{"compound": "the reaction AlBrI2* → AlBrI* + I* on Al-terminated γ-TiAl(110)", "method": "RPBE//rev-vdW-DF2", "remark": "this method puts whole depositions too far uphill", "reaction energy relative to isolated adsorbed species, without coadsorbate interactions [eV]": -0.11}
{"compound": "amorphous Si36F8O68 representing fluorosilicate glass (SiOF) with 7 at.% F", "system": "reaction Si-F + NH3 → Si-NH2 + HF of one molecule with one Si-F bond, for the bond with the lowest-lying transition state identified", "method": "r2SCAN on r2SCAN+rVV10 geometries", "remark": "barely checked against measurements; the glass is a bond-switching model; probably about 0.2 eV too low, to judge by coupled cluster on molecules", "barrier height from the molecule's lowest-energy configuration adjacent to the bond [eV]": 0.69}
{"compound": "molybdenum", "space_group": "Im-3m", "system": "neutral point defect V_Mo", "method": "RPBE on rescaled r2SCAN geometries", "remark": "not checked against measurements", "E_form [eV]": 2.8, "measured": "Mo (bcc, Im-3m): vacancy formation energy 3.1 eV"}
{"compound": "amorphous multicomponent oxide with In, Ga and Zn cations in a mole ratio of 1:3:6", "system": "O atom (bonded to 1 In and 3 Zn; 3.07 Å from the defect) at an O vacancy (charge 0; the missing O was bonded to 1 In, 1 Ga and 1 Zn; nearest metals Ga at 1.7 Å, In at 1.8 Å, Zn at 2.5 Å, Zn at 3.3 Å and Zn at 3.5 Å)", "method": "HSE06 on r2SCAN geometries", "remark": "such values missed their lab check; a learned potential made the glass", "NQCC C_Q for ¹⁷O [MHz]": -2.49}
{"compound": "cobalt", "space_group": "P63/mmc", "system": "unsupported Ø 0.56 nm nanowire with [10-10] axial orientation, made, 10 atoms per unit cell", "method": "PBEsol", "remark": "a lower magnetic state may have been missed", "electronic density of states at the Fermi energy, N(E_F) [states/(eV atom)]": 1.26}
{"compound": "gas-phase reaction Zr(SH)4 → Zr(SH)3 + SH", "method": "ωB97M-V//PBE0-D3(BJ)", "remark": "not checked against measurements", "BDE at 298 K [kJ/mol]": 368.3, "ΔG_r at 298 K and 1 bar [kJ/mol]": 319, "ΔG_r at 500 K and 1 bar [kJ/mol]": 285, "ΔG_r at 700 K and 1 bar [kJ/mol]": 250}
{"compound": "GaN(10-10) surface with one OH on every surface Ga atom and one H on every surface N atom", "system": "etch step *Ga + *NH + HCl(g) + H2O(g) → *Ga-Cl + *NH-H + H2O(g) (HCl splitting its H-Cl bond over Ga and NH, with H2O as the proton's relay), 0.99 nm² supercell", "method": "r2SCAN+rVV10", "calculated E_gap (thin slab, incl. surface states, before reaction) [eV]": 2.88, "calculated thin-slab energy gap at the reaction saddle point, taking surface states into account [eV]": 2.86, "calculated band gap E_g of the thin slab after reaction (surface states included, any gas-phase product removed) [eV]": 2.88}
{"compound": "zincblende aluminum arsenide", "space_group": "F-43m", "system": "point defect Fe_Al, q = -1, 4 unpaired spins, without phonon-carrier scattering", "method": "HSE06 (partly with r2SCAN force constants) + T-matrix and Boltzmann transport", "remark": "the same calculation in r2SCAN missed its lab check on dopants that give free carriers; the defect's scattering is probably a little low; leaves out scattering by the defect's spin or reorientation", "300 K lattice thermal conductivity at a defect density of 1E17 cm-3 [W/(m·K)]": 99.9, "κ_L at 300 K with 1 × 10¹⁸ defects/cm³ [W/(m·K)]": 97.8, "lattice thermal conductivity at 300 K for a defect concentration of 1 × 10¹⁹ cm⁻³ [W/(m·K)]": 83.7, "lattice thermal conductivity at 300 K for a defect concentration of 1 × 10²⁰ cm⁻³ [W/(m·K)]": 47.0, "lattice thermal conductivity at 300 K for a defect concentration of 1 × 10²¹ cm⁻³ [W/(m·K)]": 18.6}
{"compound": "monoclinic zirconium dioxide", "system": "point defect As_Zr, charge -2, spin 1/2, about C1 symmetry, nucleus: O with 2 Zr at 1.97 to 1.98 Å, 2.61 Å from the atom with the most spin", "method": "PBEsol on HSE06 geometries", "remark": "this charge is never the stable one", "¹⁷O A_iso [MHz]": -26.0, "anisotropic part b of the ¹⁷O hyperfine interaction (A∥ = a_iso + 2b) [MHz]": -3.95, "¹⁷O C_Q [MHz]": 0.79, "Voronoi spin population of the atom [electrons]": 0.036}
{"compound": "polar o-phase of ZrO2 (Pca2_1) with Sn substituting 6.25% of the cations and 3.12% of the O sites left vacant without charge compensation", "system": "zero stress, single Zr30Sn2O62 SQS, homogeneous polarization switching via Pbcm, O ions crossing the cation planes", "method": "r2SCAN", "remark": "the same calculation in r2SCAN+rVV10 missed its lab check; real films switch at far lower fields", "E_c (intrinsic, max. path slope, forward) [MV/cm]": 12.7, "intrinsic coercive field from max. dE/dP along the path, backward switching [MV/cm]": 12.8}
{"compound": "elementary step CH2CC* + * → CHCC* + H* on Ru(10-15)", "method": "RPBE//rev-vdW-DF2", "remark": "not checked against measurements", "reaction energy relative to isolated adsorbed species, without coadsorbate interactions [eV]": 0.24}
{"compound": "a parallel bilayer of WSe2 sliding from AbA BcB to AbA CaC stacking", "system": "at -1% biaxial strain, sites lettered from the bottom, anions in capitals", "method": "HSE06-D3(BJ) on r2SCAN+rVV10 geometries", "remark": "not checked against measurements", "change in the electrostatic potential jump, upper minus lower vacuum [mV]": 81.0, "switchable out-of-plane polarization P_2D (half the absolute change in dipole per area) [pC/m]": 0.358}
{"compound": "amorphous multicomponent oxide with In, Ga and Zn cations in a mole ratio of 3:1:2", "system": "O atom (bonded to 2 In, 1 Ga and 1 Zn; 3.15 Å from the defect) at interstitial H (charge -1; as a hydroxyl; nearest metals Zn at 2.2 Å, In at 2.5 Å, In at 2.7 Å, Ga at 3.3 Å and Ga at 3.3 Å)", "method": "r2SCAN", "remark": "not checked against measurements; a learned potential made the glass; the structure isn't a minimum in HSE06; it may ionize in a larger cell; metals trap two of the electrons, and in HSE06 such forms are almost never as stable as charge +1; includes a lasting rearrangement of the glass; without the cell's charged background, about 0.2 eV higher per unit of positive charge; with the core hole its sign may differ", "O 1s binding energy shift in the initial-state approximation, relative to the O mean in the pristine film [eV]": 0.40, "ΔE_B(O 1s, initial state) with respect to the same site in the defect-free cell [eV]": 0.22}
{"compound": "N in place of one Si atom 5.4 Å below the Si-terminated C49-TiSi2(021) surface", "system": "axes a < c < b, N relaxes off the site", "method": "rev-vdW-DF2", "remark": "this method missed its lab check on pure metals; the real surface would probably be partly covered by its own adatoms", "ΔE for host + NH3(g) → host with N in place of one Si + 3/2 H2(g) + Si(s) [eV]": 2.26}
{"compound": "dissociative electron capture by gaseous CH2CHO to give C2H3 + O⁻", "system": "parent molecule: vinoxy radical", "method": "B2GP-PLYP-D3(BJ)//ωB97X-D3(BJ)", "remark": "not checked against measurements", "thermodynamic threshold energy at 0 K [eV]": 4.00}
{"compound": "gas-phase dissociation AlMe3(thf) → AlMe3 + THF", "system": "thf: tetrahydrofuran", "method": "ωB97M-V//ωB97X-D3(BJ)", "remark": "not checked against measurements", "bond dissociation energy (BDE) at 0 K [eV]": 0.97}
{"compound": "La2B3Br", "space_group": "P-6m2", "system": "r2SCAN lattice parameters and atomic positions", "method": "HSE06 + Boltzmann transport with a constant relaxation time", "remark": "the same calculation in r2SCAN missed its lab check on Hall coefficients for a constant mean free path; the mean Hall coefficient's sign depends on the scattering that is assumed", "low-field ordinary Hall constant at 295 K for a field applied along the a direction (positive if hole-like) [×10⁻¹⁰ m³/C]": 7.43, "ordinary Hall resistivity per unit field ρ_H/B at 295 K for weak B along c (negative for electron-like conduction) [×10⁻¹⁰ m³/C]": 36.8, "295 K ordinary Hall coeff. (low field, avg. over directions, − for electrons, + for holes) [×10⁻¹⁰ m³/C]": 17.2}
{"compound": "reaction H2O2 + Si(GeH3)2(SiH3)(SiH2OH) → H2O + Si(GeH3)2(SiH3)(OSiH2OH) in aqueous solution", "system": "1 M undissociated species in pure water, implicit solvent only", "method": "r2SCAN-D4/SMD//B3LYP-D4", "remark": "checked against only a few measurements", "free energy of reaction ΔG_r (T = 25 °C) [kJ/mol]": -488.9}
{"compound": "the Σ5 (210)[001] symmetric tilt grain boundary in CsCl-type RhAl", "method": "r2SCAN + Landauer transport", "remark": "this method missed its lab check on pure metals' clean boundaries", "area-normalized resistance [fΩ m²]": 3.44, "mean probability of electron backscattering at the interface [%]": 60.1, "Landauer conductance per unit area [×10¹⁵ S/m²]": 0.1748}
{"compound": "Si–Si bond rupture in aqueous medium with F⁻ as the etching species (silicon represented by the cluster SiHF2–SiH3)", "system": "associative pathway, 3 additional explicit waters, etchant concentration 1 mol/L", "method": "B3LYP-D4/C-PCM", "remark": "this method missed its lab check", "Gibbs free energy increase at 25 °C between the two points that define the ωB97M-V barrier [kJ/mol]": 89.0}
{"compound": "isolated neutral I–Hg atom pair", "system": "lowest-energy state found, with respect to the isolated atoms", "method": "scalar-relativistic r2SCAN", "remark": "not checked against measurements", "interatomic potential at 1.5 Å [eV]": 42.09, "interatomic potential at 1.6 Å [eV]": 27.70, "interatomic potential at 1.8 Å [eV]": 11.60, "interatomic potential at 2 Å [eV]": 4.295, "interatomic potential at 2.2 Å [eV]": 1.052, "interatomic potential at 2.4 Å [eV]": -0.281}
{"compound": "x = 1.75 composition of a-SiOₓ modeled by Si40O70", "system": "reaction Si-O + HF → Si-F + H-O of one molecule with one Si-O bond, a single typical 1.62 Å bond between the attacked Si (bound to 4 O) and the leaving O (bound to 2 Si, bond angle 135°)", "method": "r2SCAN+rVV10", "remark": "the glass is a bond-switching model; the attacked bond doesn't fully break; a higher saddle may lie on the way", "zero-point vibrational energy (ZPVE) correction to the saddle-point energy relative to the free molecule and the gas-free glass [eV]": 0.04}
{"compound": "splitting of adsorbed SiHI3 into adsorbed SiHI2 and one iodine adatom on the silicon-terminated (10-11) plane of hexagonal MoSi2", "method": "rev-vdW-DF2", "remark": "not checked against measurements; the surface itself rearranges; an adsorbate has partly split", "reaction energy relative to isolated adsorbed species, without coadsorbate interactions [eV]": -1.58}
{"compound": "Al adatom on Al/Cu-terminated D513 Cu2Al3(11-20)", "system": "bulk-truncated surface", "method": "RPBE", "remark": "the same calculation in r2SCAN missed its lab check on pure metals' adatoms; this ideal face wouldn't be stable in equilibrium", "E_m (∥ [001]) [eV]": 0.45, "migration energy perpendicular to [001] [eV]": 1.18}
{"compound": "thermal ALD of CoAl on Al/Co-terminated CoAl(110) from Co(EtCp)2, then Al(CH3)3, then H2", "system": "doses: 10 Pa for 2 s then 100 Pa for 10 s then 100 Pa for 10 s, with 5 s purges", "method": "a mean-field microkinetic model on r2SCAN+rVV10//rev-vdW-DF2 (worse than guessing on published processes)", "remark": "this model missed its lab check; the model has no sink for the precursor's carbon, so any that stays limits growth; the slab's lower magnetic state isn't used; the cycles deposit an excess of the co-reactant's metal, with solid Al4C3 favoured", "net GPC (Al, 400 °C) [atoms/nm²]": 2.8, "net GPC (Co, 400 °C) [atoms/nm²]": 0.00}
{"compound": "amorphous InGaZnO4", "system": "O atom (bonded to 2 In and 1 Zn; to 2 In, 1 Ga and 1 Zn without the defect; 1.92 Å from the defect) at interstitial H (charge +1; as a hydroxyl; nearest metals Ga at 2.3 Å, Zn at 2.4 Å, Zn at 2.6 Å, In at 2.8 Å and In at 2.8 Å)", "method": "r2SCAN", "remark": "such values missed their lab check; a learned potential made the glass; includes a lasting rearrangement of the glass", "NQCC C_Q for ¹⁷O [MHz]": 5.07, "η (EFG)": 0.41}
{"compound": "the product complex of the gas-phase ligand exchange Al(CH3)2Cl + BH3 → AlH(CH3)Cl + BH2CH3", "system": "singlet", "method": "r2SCAN-D4//ωB97X-D3(BJ)", "remark": "not checked against measurements", "H(298 K) − ΣH(free reactants, 298 K) [kJ/mol]": -156.5}
{"compound": "bare (110) face of NiAl", "system": "surface Al atom (bonded to 6 Ni and 2 Al, and to N of the adsorbate; 0.2 Å above the adsorbate-free surface's top heavy atom) beside intact adsorbed HNEtMe, surface concentration Γ = 1.08 nm⁻²", "method": "RPBE ΔSCF on r2SCAN+rVV10 geometries", "remark": "its lab check passed, but had no case like this", "ΔE_B(Al 2p3/2) relative to the substrate line [eV]": 0.29}
{"compound": "gaseous SnOI2", "system": "name: diiodooxotin", "method": "ωB97M-V//ωB97X-D3(BJ)", "O 2p character of the vertically ionized orbital [%]": 88, "I 5p character of the vertically ionized orbital [%]": 8, "root-mean-square radius of the orbital emptied on vertical ionisation [Å]": 1.4}
{"compound": "a-TiO2", "system": "reaction Ti-O + NH3 → Ti-NH2 + H-O of one molecule with one Ti-O bond, representative scissile bond of 1.92 Å, attacked Ti center 6-fold coordinated by O, departing O 3-fold by Ti, angled 97° and 155° from that bond", "method": "PBE0-D3(BJ) on r2SCAN+rVV10 geometries", "remark": "barely checked against measurements; a learned potential made the glass; other bonds change too; probably about 0.2 eV too low, to judge by coupled cluster on molecules; the search is unsure in glasses with a metal; the attacked bond doesn't fully break", "transition state energy E_TS (referenced to the free gas and pristine glass) [eV]": 1.98, "barrier height from the molecule's lowest-energy configuration adjacent to the bond [eV]": 0.44}
{"compound": "S-site Se in free-standing 1T-SnS2 single layer", "method": "dielectric-dependent range-separated hybrid r2SCAN", "remark": "one charge is never the lowest in HSE06 (negative U); a charge is only barely stable; such values missed their lab check", "E(2+/+) - E_VBM [eV]": 0.83, "E_CBM - E(2+/+) [eV]": 2.76, "(+2/+1) charge transition level relative to the vacuum level [eV]": -7.20}
{"compound": "gas-phase dissociation SbEt3⁺ → SbEt2⁺ + C2H5", "method": "ωB97M-V//ωB97X-D3(BJ)", "remark": "not checked against measurements", "reaction energy for dissociation at 0 K [eV]": 2.05}